- CH2CH(C)C(CCH)CHC* dissociation into CH2CHC(CCH)CHC* and C* on Ru(10-15): optB88-vdW//rev-vdW-DF2 (remark: not checked against measurements) ΔEr (each adsorbed species calculated separately) -0.98 eV
- the reaction MoOCl2* → MoOCl* + Cl* on Mo(111): r²SCAN+rVV10//rev-vdW-DF2 (remark: this method puts whole depositions too far uphill) ΔEr (each adsorbed species calculated separately) -0.17 eV